fergusonite yttrium orthoniobate in C2/c, (010) surface plane, 16.6 Å slab; PBE0@PBE; theoretical smallest direct gap: 6.175 eV [experiment: bulk YNbO4 (C2/c): optical gap 4.3 eV (luminescence excitation spectrum)]
MnVO4 in Cmmm, neutral Mn-on-vanadium antisite (Mn_{V}), supercell size: 24 atoms; DFT (LDA); N(E) within ~0.4 eV of EF: 0.481 states/eV per atom; electron spin polarization in an energy window around EF: -20.83 %; total spin magnetic moment of the cell: 14.36 μB; maximum local spin moment: 2.466 μB
CuSn4 in Ccce, (110) surface plane, 5.6 Å slab; PET-MAD-S 1.6 (machine-learned potential) (remark: doubtful); surface formation energy: 0.40 J m⁻²
alpha-plumbous oxide, 2D form, 1-layer-thick film; DFT (LDA); ionization potential (IP): 5.09 eV
HfC (hafnium(IV) carbide) in P6_3/mmc, (0001) surface plane, 9.3 Å slab; DFT-PBEsol; ionization potential (IP): 4.14 eV
NiFe in R-3m, (10-10) surface, 3.6 Å film; DFT-PBE (remark: doubtful: it includes the strain energy of another functional's geometry); surface formation energy: 2.65 J m⁻²
ordered Mg0.8Cd0.2O in I4/m, Cd-site Cu (Cu_{Cd}), sublattice concentration 1/4; r2SCAN+D3(BJ); total spin magnetic moment of the cell: 1 μB; maximum local spin moment: 0.657 μB
SrPtGe3 in I4mm, (100) surface plane, 4.5 Å slab; DFT (LDA); N(E) within ~0.2 eV of EF: 0.688 states/eV per atom